* BaO4 (space group C2/c): SevenNet-l3i5 (machine-learned potential) (remark: doubtful: it relaxed to a cell whose proportions differ from the given one's by over 8%) Hill-averaged shear modulus GH 12.09 GPa, Hill Young's modulus EH 32.29 GPa, polycrystalline Poisson's ratio ν (Hill average) 0.335, longitudinal sound velocity vl (polycrystalline) 3.357 km/s, transverse sound velocity vt of the polycrystalline aggregate 1.671 km/s, elastic Debye temperature θD 224.2 K
* Zr-In compound Zr5In (space group Cmmm): MACE-MPA-0 (machine-learned potential) Hill-averaged shear modulus GH 32.67 GPa, Hill Young's modulus EH 87.58 GPa, polycrystalline Poisson's ratio ν (Hill average) 0.341, longitudinal sound velocity vl (polycrystalline) 4.395 km/s, transverse sound velocity vt of the polycrystalline aggregate 2.162 km/s, elastic Debye temperature θD 255.6 K
* Nb-Ta-Mo compound Nb2TaMo (space group Fm-3m), in the Nb2WMo lattice: SevenNet-l3i5 (machine-learned potential) Hill-averaged shear modulus GH 29.65 GPa, Hill Young's modulus EH 85.30 GPa, elastic constant C11 286.2 GPa, elastic constant C12 203.1 GPa, elastic constant C44 23.60 GPa, polycrystalline Poisson's ratio ν (Hill average) 0.438
* Zr-Cu-Ga compound Zr2CuGa3 (space group R-3m): PET-OMat-S (machine-learned potential) Hill-averaged shear modulus GH 75.45 GPa, Hill Young's modulus EH 185.9 GPa, elastic constant C11 213.4 GPa, elastic constant C12 61.19 GPa, elastic constant C13 62.56 GPa, elastic constant C33 242.1 GPa
* cesium aluminum selenide (CsAlSe2) (space group C2/c), in the CsGaSe2 lattice: SevenNet-l3i5+D3(BJ) (machine-learned potential) Hill-averaged shear modulus GH 6.34 GPa, Hill Young's modulus EH 16.29 GPa, polycrystalline Poisson's ratio ν (Hill average) 0.284, longitudinal sound velocity vl (polycrystalline) 2.334 km/s, transverse sound velocity vt of the polycrystalline aggregate 1.281 km/s, elastic Debye temperature θD 131.1 K
* Al2InP2As (space group P3m1): PET-MAD-S 1.6 (machine-learned potential) Hill-averaged shear modulus GH 37.13 GPa, Hill Young's modulus EH 94.94 GPa, elastic constant C11 123.6 GPa, elastic constant C12 50.75 GPa, elastic constant C13 35.58 GPa, elastic constant C33 151.8 GPa
* ZrAu3NaSe2S2 (space group Cmm2): DFT-PBEsol Hill-averaged shear modulus GH 15.35 GPa, Hill Young's modulus EH 41.41 GPa, median ħω of optical transitions 3.155 eV, polycrystalline Poisson's ratio ν (Hill average) 0.349, longitudinal sound velocity vl (polycrystalline) 3.098 km/s, transverse sound velocity vt of the polycrystalline aggregate 1.492 km/s
* Pt5CuP (space group P4/mmm): PET-OMat-S (machine-learned potential) Hill-averaged shear modulus GH 63.14 GPa, Hill Young's modulus EH 172.4 GPa, elastic constant C11 282.4 GPa, elastic constant C12 204.4 GPa, elastic constant C13 166.1 GPa, elastic constant C33 285.2 GPa
* Nb6Ga2C (space group I4/mmm): PET-OMat-S (machine-learned potential) Hill-averaged shear modulus GH 52.25 GPa, Hill Young's modulus EH 142.2 GPa, elastic constant C11 222.3 GPa, elastic constant C12 150.5 GPa, elastic constant C13 138.2 GPa, elastic constant C33 233.7 GPa
* La3RhZn3Sn2 (space group P-62m): PET-MAD-S 1.6 (machine-learned potential) Hill-averaged shear modulus GH 31.01 GPa, Hill Young's modulus EH 78.42 GPa, elastic constant C11 77.47 GPa, elastic constant C12 32.97 GPa, elastic constant C13 45.20 GPa, elastic constant C33 112.0 GPa
* CdAg2SiS2Se2 (space group C2): PET-OMat-S (machine-learned potential) Hill-averaged shear modulus GH 15.65 GPa, Hill Young's modulus EH 42.56 GPa, polycrystalline Poisson's ratio ν (Hill average) 0.359, longitudinal sound velocity vl (polycrystalline) 3.817 km/s, transverse sound velocity vt of the polycrystalline aggregate 1.788 km/s, elastic Debye temperature θD 206.3 K
* CdHgSSe (space group P3m1): PET-OMat-S (machine-learned potential) Hill-averaged shear modulus GH 15.58 GPa, Hill Young's modulus EH 42.02 GPa, elastic constant C11 67.83 GPa, elastic constant C12 38.41 GPa, elastic constant C13 31.03 GPa, elastic constant C33 78.96 GPa